The (11-20) surface of Ca3Zn2Ga [P-3m1] (7.7 Å film) was studied in BEEF-vdW, where its work function φ equals 3.43 eV.
The (100) surface of LaAuInGa2 [Imm2] (4.3 Å film) was studied in r2SCAN, where its work function φ equals 4.19 eV.
the (001) MoTi₂ surface [I4/mmm] (9.4 Å film) was studied in LDA, where its work function φ equals 3.70 eV.
Within HSEsol, the (001) PdRu₆Nb₅ surface [Immm] (12.7 Å film) is found to have a work function φ of 4.71 eV.
the (010) Mo₂ZrB₄ surface [Immm] (8.2 Å film) was studied in HSE06, where its work function φ equals 4.54 eV.
the (110) Ir₈Ti surface [I4/mmm] (23.0 Å film) was studied in LDA, where its work function φ equals 5.04 eV.
Within r2SCAN, the (100) InCu₂Sc₂ surface [P4/mbm] (14.3 Å film) is found to have a work function φ of 3.41 eV.
The (100) surface of Hf3NiGe2 [Pnma] (10.6 Å film) was studied in MVS, where its work function φ equals 4.32 eV.
the (112̄0) ordered Zr₀.₇₅Ti₀.₂₅As surface [P3m1] (5.6 Å film) was studied in LDA, where its work function φ equals 4.35 eV.
Within PBEsol, the (001) Fe₄ZrSi₂ surface [P4₂/mnm] (9.2 Å film) is found to have a work function φ of 4.74 eV.
Within r2SCAN, the (112̄0) ZnLaAsN surface [P6₃mc] (10.0 Å film) is found to have a work function φ of 4.17 eV.
the (101) Al₂Cu₄Y surface [I4/mmm] (7.9 Å film) was studied in HSE06, where its work function φ equals 4.77 eV.
the (100) SnTi₃C surface [P4/mbm] (5.9 Å film) was studied in r2SCAN, where its work function φ equals 2.81 eV.
the (101̄1) InZn₂Sb₂ surface [P3̄m1] (13.4 Å film) was studied in PBEsol, where its work function φ equals 4.35 eV.
Within TM, the (010) surface of La4Br5Cl [C2/m] (6.0 Å film) is found to have a work function φ of 2.77 eV.
the (101) Sn₂Rh₂Sr surface [I4/mmm] (8.2 Å film) was studied in HSE06, where its work function φ equals 3.94 eV.
Within LDA, a (11-20) film of Mg2YAs2 (about 11 Å thick (on the ordered crystal's own axes), with Al for the outermost Mg) is found to have a work function φ of 4.25 eV.
the (100) AlIr₂ZrCa surface [I4̄m2] (4.2 Å film) was studied in PBEsol, where its work function φ equals 3.47 eV.
Within HSE06, a (0001) film of Rh₃Ta (about 11 Å thick, with Ni for the outermost Rh) is found to have a work function φ of 4.76 eV.
Within PBEsol, the (110) surface of Pt3Ag5 [P4/mmm] (9.9 Å film) is found to have a work function φ of 4.88 eV.
The (100) surface of SrAuP [I41md] (8.5 Å film) was studied in r2SCAN, where its work function φ equals 3.23 eV.
Within r2SCAN, a (001) film of manganese disilicide (MnSi₂) (about 15 Å thick, with Sn for the outermost Si) (remark: doubtful) is found to have a work function φ of 4.81 eV.
Within r2SCAN, a (100) film of Ti2ZnAl3 (about 8 Å thick (on the ordered crystal's own axes), with Sn for the outermost Al) is found to have a work function φ of 4.50 eV.
Within PBEsol, the (001) surface of Tl2HgSiTe4 [I-42m] (10.5 Å film) (remark: doubtful) is found to have a work function φ of 4.97 eV.